an O vacancy with added 2 H near the interface of Al2O3 on Ga-terminated GaAs(001), 0.1 Å into the amorphous Al2O3 from interface 1, the upper cation-terminated (001) face of GaAs against Al2O3 by HSE06 hybrid DFT (remark: one site in one model; this method missed its lab check) -> isotropic hyperfine coupling constant A_iso of the 69Ga nucleus with the most spin density, charge state -1 2713.9 MHz